DFT results

BaAg2TiSe4 (001) surface [No. 23], 12.6 Å thick
functional: DFT (LDA)
remark: doubtful: it includes the strain energy of another functional's geometry
E_surf: 0.45 J/m²

ordered CsPbBr1.5Cl1.5 [No. 69]
functional: DFT-PBEsol
E_f: -1.48 eV atom⁻¹

SnGeSi [P3m1]
functional: DFT (LDA)
density of states within about 0.4 eV of the Fermi energy: 0.067 states/eV per atom

D019 Zr3Al (0001) surface, 5.0 Å thick
functional: DFT-PBEsol
calculated band gap: 0.00 eV
experiment: bulk Zr3Al (Pm-3m): band gap 0 eV (a metal, no gap)

NbAs2 (niobium diarsenide) [No. 12]
functional: DFT-PBE
remark: doubtful: it includes the strain energy of another functional's geometry
E_f: -0.50 eV atom⁻¹

BeTeO4 [No. 82], In substitutional on Be (In(Be)), on 1 of 5 sublattice sites
functional: mBJ
calculated largest Eg near the Fermi energy: 4.644 eV
calculated HOMO-LUMO energy gap ΔEHL: 0.000 eV

BiSbTe3 [R-3m], sheet, 1 layer
functional: PBE+D3(BJ)
energy of cleavage: 0.47 J/m²

ordered InP0.75As0.25 [No. 166], neutral P antisite on the In site (P(In)) (next to 6 P), periodic cell with 32 atoms
functional: r2SCAN+rVV10
density of states within about 0.4 eV of the Fermi energy: 0.358 states/eV per atom